First-principles data

PBE gives HfTiSi2O8 [I-4m2, tetragonal] a mean electronic relative permittivity of 4.878, a long-wavelength refractive index (mean over directions) of 2.208 and a birefringence (extraordinary less ordinary index) of 0.054.
PBEsol predicts that B6P4SbAs [C222] (remark: doubtful) has a mean electronic relative permittivity of 10.01 and a long-wavelength refractive index (mean over directions) of 3.163.